Calculated properties

Within HSE06 on r²SCAN geometries, a Ga atom (bonded to 4 O and 1 H; to 4 O without the defect; 1.94 Å from the defect) at an O vacancy with one H 4.1 Å away (charge +1; as H on metal; the missing O was bonded to 3 Ga; the metals nearest to the vacant site are Ga at 2.2 Å, Ga at 2.6 Å, Ga at 2.9 Å, Ga at 3.1 Å and Ga at 3.1 Å) in a-InGaO (In:Ga = 1:5) (remark: such values missed their lab check; a learned potential made the glass) is found to have a quadrupole coupling C_Q of ⁷¹Ga of -21.5 MHz.